Computed values

crystal  case  functional  remark  inclination to the c axis of the motion of the boron atom in the defect [deg]
wurtzite gallium nitride  boron–lithium defect pair (B_Ga–Li_Ga), charge -2, C1 symmetry, local vibrational mode: the 3rd highest of 8 found about its light atoms, in a phonon gap  r²SCAN  further local modes may be missing  87